DFT results

We ran r²SCAN+rVV10 on a free-standing (101) film of 5 cation layers cut from tetragonal (P42/nmc) ZrO2 (indexed on a 3.6 × 3.6 × 5.2 Å cell, with 1 HCl taken up on each face per 45 Å² cell) (remark: not checked against measurements) and found that its average bond length d_avg of Cl at the surface (cation coordination number 1) is 2.45 Å, its average net Bader charge of Cl with 1 cation neighbor at the surface is -0.67 e, its average bond length of 3-fold coordinated surface O is 2.16 Å, its mean Bader charge of 3-coordinate oxygen at the surface is -1.33 e, its average bond length of 4-fold coordinated surface O is 2.22 Å and its mean Bader charge of 4-coordinate oxygen at the surface is -1.34 e.